First-principles data

According to r²SCAN+rVV10, AsTe2 (C2/m, No. 12) has a volume per atom of 29.4 Å^3/atom.
At the r2SCAN level, Ca2RhGa2 (C2/m, No. 12) shows an E_form of -0.65 eV/atom.
According to r2SCAN, Ca2Ru2Si2C (C2/m) has a ħω_p (intraband, unscreened) of 3.60 eV, a smallest principal value of unscreened ħω_p of 2.05 eV, a lowest plasmon energy of 16.28 eV, a solar absorptance at zero transmittance of 52 %, a daylight transmittance of a 10 nm film of 31 % and a width of the energy range where the principal components of Re ε differ in sign of 0.00 eV.
According to r2SCAN, MgTa3Fe8 (P3m1, No. 156) has an intraband plasma frequency of 2.71 eV, an rms electron group velocity at E_F of 2.35 ×10⁵ m/s, a bulk resistivity × electron mean free path of 16.9 ×10⁻¹⁶ Ω m² and a spin polarization of the current of 19 %.
According to HSE06, CuMnGaSe3 (Cm, No. 8) has a calculated energy gap of 1.43 eV.
At the r2SCAN level, Ba6Ga5 (Immm, No. 71) shows a volume per atom of 37.2 Å^3/atom.
According to r2SCAN, NiIr3 (Cmmm, No. 65) has a μ_0M of 0.46 T and a DOS spin polarization at E_F of -24 %.
At the r2SCAN level, BaAgCrSe3 (P21/m, No. 11) shows a B_0 of 51 GPa.